First-principles data

Within hybrid DFT (HSE06), a vanadium substitutional in diamond (carbon) (charge 0, spin 1/2, about D2d symmetry, nucleus: C with 4 C at 1.54 to 1.56 Å, 2.97 Å from the atom with the most spin, mean of 4 alike) is found to have a principal ¹³C hyperfine coupling constant of smallest magnitude of 0.19 MHz, an intermediate-magnitude principal value of the ¹³C hyperfine tensor of -1.86 MHz, a largest-magnitude principal component of the carbon-13 HFC tensor of -2.01 MHz and a part of the ¹³C hyperfine constant a_iso due to core-electron spin polarization of 0.18 MHz.